Simulation summary

Cu<sub>4</sub>Si<sub>2</sub>Te<sub>5</sub>Se (P1) by revPBE0 (remark: doubtful: it includes the strain energy of another functional's geometry) → formation energy referenced to the Cc phases of Cu<sub>2</sub>SiSe<sub>3</sub> and Cu<sub>2</sub>SiTe<sub>3</sub> 21.54 meV/atom
Cu4Si2Te3Se3 (P1) by DFT (LDA) (remark: doubtful: it includes the strain energy of another functional's geometry) → formation energy referenced to the Cc phases of Cu<sub>2</sub>SiSe<sub>3</sub> and Cu<sub>2</sub>SiTe<sub>3</sub> 14.05 meV/atom